Computed values

Crystal	Symmetry	Case	Functional	Computed electronic band gap [eV]
SnKH(100) surface	Ama2	9.3 Å thick film	TASK	0.60
SnAg2GeSi2P6	P1	-	DFT (LDA)	0.00
ZrHfPbBaO6	F-43m	-	DSH	5.14
Y4PdZn2Al	R-3m	(10-10) surface, 5.7 Å film	HSEsol	0.00
palladium monoselenide (PdSe)	-	slab cut parallel to the (11-20) plane, ≈11 Å thick, Se → S substitution at the outermost Se sites	DFT-HSE06	0.00
Ba2As	-	(100) film, about 10 Å thick, with La for the outermost Ba	DFT-HSE06	0.00
Rh5ScMg4(110) surface	P4/mmm	8.8 Å thick film	DFT (LDA)	0.00
Ti2Te3(010) surface	C2/m	7.5 Å thick film	HSE12s	0.76
Ag5Cu2	C2/m	(100) surface, 4.7 Å film	DFT-PBEsol	0.00
Ga2AlSi3P3	Cm	-	DD-RSH-CAM	1.72
Ni5Si(010) surface	Pmmn	10.9 Å thick film	HSE03	0.00
WNiIrCo	Ama2	-	DFT-HSE06	0.00